DFT results

crystal  symmetry  theory  remark  magnetic moment [μB/atom]
Co<sub>3</sub>Zr<sub>2</sub>Si<sub>5</sub>  Ibam, No. 72  DFT-r2SCAN  the magnetic order is undecided  0.00